Task: estimate the DFT (r2SCAN) result for CuAlTe2 [I-42d, #122] (uniaxial [001] strain of -2.25%, laterally clamped).
Answer: hole effective mass (harmonic mean over directions) 0.311 m₀, strain-induced change in total energy 3.699 meV per atom and stress along the uniaxial loading direction (positive for tension) -1.687 GPa

Q: What does BLYP+D3(BJ) give for C9H6AuClN3PS3 [P-1, #2] (under 4 GPa)?
A: The hole effective mass (harmonic mean over directions) is 1.705 m₀.

Task: estimate the MS2 result for ZnAl4As4S [R3m, #160].
Answer: hole effective mass (harmonic mean over directions) 0.361 m₀

Q: What does MS0 give for Ag2CdSiSe4 [I-42m, #121] (remark: doubtful)?
A: The hole effective mass (harmonic mean over directions) is 0.741 m₀.

Q: What does MS0 give for BaSr2CaS4 [Cmmm] (-2% biaxial strain in the (001) plane)?
A: The hole effective mass (harmonic mean over directions) is 0.614 m₀, the strain-induced change in total energy is 7.898 meV per atom and the mean biaxial stress (tension positive) is -2.233 GPa.

Q: What does optB88-vdW give for C3F5AuClN [P21/m, #11] (remark: doubtful)?
A: The hole effective mass (harmonic mean over directions) is 5.904 m₀.

Q: What does DFT-PBEsol give for Mg4Cd4Te3SSe4 [P1, #1] (fixed Mg4Pb4Te3SSe4 cell) (remark: doubtful)?
A: The hole effective mass (harmonic mean over directions) is 0.350 m₀.

Task: estimate the r2SCAN+D3(BJ) result for C6H10Br2HgN2S4 [P-1, #2] (under 3 GPa).
Answer: hole effective mass (harmonic mean over directions) 2.303 m₀

Task: estimate the r2SCAN+D3(BJ) result for C10H10Br4N2Pt [C2/m, #12] (under +4.5% shear between [001] and [010]) (remark: doubtful).
Answer: hole effective mass (harmonic mean over directions) 3.342 m₀

Q: What does TPSS give for CaMgPH [R-3m] (+1% biaxial strain in the (0001) plane)?
A: The hole effective mass (harmonic mean over directions) is 0.461 m₀, the strain-induced change in total energy is 1.315 meV per atom and the mean biaxial stress (tension positive) is 1.234 GPa.

Q: What does mBEEF give for Sr2MgH6 [P-3m1, #164] (+2% [11-20] uniaxial strain) (remark: doubtful)?
A: The hole effective mass (harmonic mean over directions) is 0.630 m₀.

Task: estimate the BEEF-vdW result for BaSr3O3 [Imm2, #44].
Answer: hole effective mass (harmonic mean over directions) 0.565 m₀

Task: estimate the DFT (r2SCAN) result for YAsO4 [P21/c].
Answer: hole effective mass (harmonic mean over directions) 1.375 m₀, VRH shear modulus G 99.04 GPa, E_VRH 250.6 GPa, polycrystalline Poisson's ratio ν (Hill average) 0.265 and polycrystalline longitudinal sound velocity 7.352 km s⁻¹

Task: estimate the DFT (r2SCAN) result for Al6GaP4As3 [R3m].
Answer: hole effective mass (harmonic mean over directions) 0.318 m₀

Q: What does DFT-PBEsol give for LiTiRhSn [F-43m, #216] (remark: doubtful)?
A: The hole effective mass (harmonic mean over directions) is 1.084 m₀.

Q: What does LAK give for Rb2NbO3F [I4mm]?
A: The hole effective mass (harmonic mean over directions) is 1.700 m₀.